Simulation summary

compound, symmetry, theory, "ħω_p (intraband, unscreened) [eV]", lowest principal unscreened plasma frequency [eV], lowest plasmon frequency [eV], plasmonic figure of merit −ε′/ε″ at 633 nm, solar absorptivity of the opaque material [%], T_vis of a 10 nm film [%]
Ca3MgAg2, "P4/mmm, no. 123", DFT (r2SCAN), 5.58, 5.41, 9.99, 1.1, 28, 48